First-principles data

Within rVV10, Pd1 Ta2 Te6 in C2/m, no. 12 is found to have an enthalpy of formation of -0.26 eV/atom.
In2 Ni1 Sc2 Sn4 in Cmmm, no. 65 was studied in DFT-r2SCAN, where its enthalpy of formation equals -0.38 eV/atom.
A nanosheet of Br1 Te1 Y1 in Pmmn, no. 59 (layer count 1) was studied in r2SCAN+D3(BJ), where its enthalpy of formation equals -1.93 eV/atom.
Ge2 Hf2 V1 in P4/mbm, no. 127 was studied in optB88-vdW (remark: doubtful: it includes the strain energy of another functional's geometry), where its enthalpy of formation equals -0.50 eV/atom.
Cs2SnBr4I2 in I4/mmm was studied in rSCAN (remark: doubtful: it includes the strain energy of another functional's geometry), where its enthalpy of formation equals -1.41 eV/atom.
HfZrVS6 in P312 was studied in PET-OMat-S (machine-learned potential) (remark: doubtful: it includes the strain energy of another functional's geometry), where its enthalpy of formation equals -1.26 eV/atom.
Within OFR2, Se2 Ta5 in I4/mmm, no. 139 (remark: doubtful: it includes the strain energy of another functional's geometry) is found to have an enthalpy of formation of -0.42 eV/atom.
Ba2 Ca1 Fe1 O6 in Fm-3m, no. 225 was studied in DFT-PBEsol, where its enthalpy of formation equals -2.25 eV/atom.
Ca2Pt2In in C2/c was studied in DFT (LDA) (remark: doubtful: it includes the strain energy of another functional's geometry), where its enthalpy of formation equals -0.91 eV/atom.
ilmenite-type zinc metatitanate in R-3, no. 148 was studied in DFT-PBEsol, where its enthalpy of formation equals -2.46 eV/atom. As measured, it has a formation enthalpy of -309.1 kcal/mol (298 K).
Cr8 N1 in P4_2/mnm, no. 136 was studied in SevenNet-l3i5 (machine-learned potential), where its enthalpy of formation equals -0.11 eV/atom.
Within DFT (LDA), Ba5 Ga1 Zn4 in P4/mmm, no. 123 (remark: doubtful: it includes the strain energy of another functional's geometry) is found to have an enthalpy of formation of -0.09 eV/atom.
Within OFR2, Ge3 Si3 Ta2 W1 in C2, no. 5 (remark: doubtful: it includes the strain energy of another functional's geometry) is found to have an enthalpy of formation of -0.20 eV/atom.
Au2 Pd1 in R-3m, no. 166 was studied in DFT (LDA) (remark: doubtful: it includes the strain energy of another functional's geometry), where its enthalpy of formation equals -0.01 eV/atom.
V2MoPd in P4/mmm was studied in DFT (LDA) (remark: doubtful: it includes the strain energy of another functional's geometry), where its enthalpy of formation equals -0.10 eV/atom.
Co2NiCu in I-4m2 was studied in MACE-MPA-0 (machine-learned potential), where its enthalpy of formation equals 0.08 eV/atom.
Within DFT-HSE06, Au1 Cs1 S1 Se2 in C2/c, no. 15 is found to have an enthalpy of formation of -0.53 eV/atom.
Al6 Cu1 Ni2 Rh3 in C2/m, no. 12 was studied in DFT-r2SCAN, where its enthalpy of formation equals -0.82 eV/atom.
Within DFT-r2SCAN, corundum-type indium sulphide is found to have an enthalpy of formation of -0.77 eV/atom. When In2S3 (I41/amd) is measured, the formation enthalpy is -82.8 kcal/mol (Knudsen mass spectrometry).
Pb5 S2 Se1 Te2 in Imm2, no. 44 was studied in DFT-PBEsol, where its enthalpy of formation equals -0.45 eV/atom.
Within DFT-r2SCAN, CdInGaSiAs4 in I-4 is found to have an enthalpy of formation of -0.31 eV/atom.
Within DFT-PBEsol, ZrGeO4 in P4/nbm is found to have an enthalpy of formation of -2.61 eV/atom.
Ni1 Pt2 Si3 Ti3 in P3m1, no. 156 was studied in DFT-PBEsol, where its enthalpy of formation equals -0.91 eV/atom.
Within PET-OMat-S (machine-learned potential), Mo1 Si1 Ti1 in P-62m, no. 189 is found to have an enthalpy of formation of -0.60 eV/atom.
W3Mo2S7Se3 in Cm was studied in rVV10, where its enthalpy of formation equals -0.80 eV/atom.
Ni1 Sn1 in P6/mmm, no. 191 was studied in r2SCAN+rVV10 (remark: doubtful: it includes the strain energy of another functional's geometry), where its enthalpy of formation equals -0.20 eV/atom. Experimentally, Ni1 Sn1 (phase not stated) has a formation enthalpy of -62.7 kJ/mol, or -0.325 eV/atom (298 K).
Within r2SCAN+SOC, BaAu2GeTe4 in I222 (remark: doubtful: it includes the strain energy of another functional's geometry) is found to have an enthalpy of formation of -0.58 eV/atom.
ZnGa2Se4 in Fd-3m was studied in DFT-PBEsol, where its enthalpy of formation equals -0.50 eV/atom.
Within DFT-PBEsol, Al1 Mn1 Si1 in Pnma, no. 62 is found to have an enthalpy of formation of -0.44 eV/atom.
Within DFT-PBEsol, Ag1 Co2 Sn4 in R-3m, no. 166 is found to have an enthalpy of formation of -0.09 eV/atom.
Within DFT-HSE06, NbW5CN5 in Pm is found to have an enthalpy of formation of -0.29 eV/atom.
Within DFT-PBEsol, Mg2 S5 Te1 in C2/c, no. 15 is found to have an enthalpy of formation of -0.61 eV/atom.